{"formula": "Mn2Ir", "sg": "C2/m", "xc": "DFT-r2SCAN", "shortest distance from Mn to its first shell of neighbours [Å]": 2.348, "longest distance from Mn to its first shell of neighbours [Å]": 2.728}
{"formula": "CdMnSe2", "sg": "Cm", "xc": "DFT-r2SCAN", "shortest distance from Mn to its first shell of neighbours [Å]": 2.538, "longest distance from Mn to its first shell of neighbours [Å]": 2.569}
{"formula": "Mn5Fe", "sg": "Cm", "xc": "DFT-r2SCAN", "shortest distance from Mn to its first shell of neighbours [Å]": 2.389, "longest distance from Mn to its first shell of neighbours [Å]": 2.479}
{"formula": "Ni2In-type MnFeGe", "case": "ε_[1-100] = +1%, uniaxial", "xc": "DFT-r2SCAN", "remark": "doubtful: the cells may differ in a second way, such as a distortion that only some of them made, so their differences needn't come from the stated change", "shortest distance from Mn to its first shell of neighbours [Å]": 2.598}